DFT results

Task: estimate the PET-OMAD-S (machine-learned potential) result for Cd2SSe (R3m) (+1% (0001) biaxial strain).
Answer: elastic strain energy 1.441 meV atom⁻¹ and average in-plane stress (tensile positive) 0.876 GPa

Task: estimate the r2SCAN result for ZrNbCN (P4mm) (under uniaxial strain of +1.5% in the [001] direction) (remark: doubtful).
Answer: elastic strain energy 4.433 meV atom⁻¹

Task: estimate the SevenNet-0+D3(BJ) (machine-learned potential) result for Ba2ZrTiO6 (Pmm2) (-3% (001) biaxial strain).
Answer: elastic strain energy 24.63 meV atom⁻¹ and average in-plane stress (tensile positive) -8.806 GPa

Task: estimate the PET-OMat-S (machine-learned potential) result for rock-salt SiC (+3% (001) biaxial strain).
Answer: elastic strain energy 19.24 meV atom⁻¹ and average in-plane stress (tensile positive) 10.86 GPa

Q: What does r2SCAN+D3(BJ) give for anti-CdCl2-type Cs2O (-1.2% (0001) biaxial strain)?
A: The elastic strain energy is 0.825 meV atom⁻¹ and the average in-plane stress (tensile positive) is -0.346 GPa.

Q: What does PBEsol give for GeSi2O6 (C222) (-1.5% (001) biaxial strain)?
A: The elastic strain energy is 2.598 meV atom⁻¹ and the average in-plane stress (tensile positive) is -1.716 GPa.

Task: estimate the MACE-MPA-0 (machine-learned potential) result for Zn2SSe (P3m1) (under uniaxial strain of +3% in the [11-20] direction).
Answer: elastic strain energy 4.465 meV atom⁻¹ and uniaxial stress (tension positive) 2.146 GPa

Task: estimate the r2SCAN result for Al3AsSb2 (P3m1) (-3% (11-20) biaxial strain) (remark: doubtful: it includes the strain energy of another functional's geometry).
Answer: elastic strain energy 8.861 meV atom⁻¹

Task: estimate the SevenNet-l3i5 (machine-learned potential) result for PdNiGe2 (Pmn21) (+1.5% (001) biaxial strain).
Answer: elastic strain energy 2.399 meV atom⁻¹ and average in-plane stress (tensile positive) 1.694 GPa

Task: estimate the PET-OMat-S (machine-learned potential) result for wurtzite BeO (strained +1.12% in shear between [0001] and [11-20]).
Answer: elastic strain energy 0.348 meV atom⁻¹ and tangential stress 1.393 GPa

Task: estimate the PET-OMAD-S+D3(BJ) (machine-learned potential) result for laitakarite (Bi4Se3) (R-3m) (+0.8% biaxial strain in the (0001) plane).
Answer: elastic strain energy 0.425 meV atom⁻¹ and average in-plane stress (tensile positive) 0.317 GPa

Task: estimate the PBEsol result for Nb2AsP (Imm2) (strained +3% in shear between [010] and [100]).
Answer: elastic strain energy 8.804 meV atom⁻¹ and tangential stress 5.743 GPa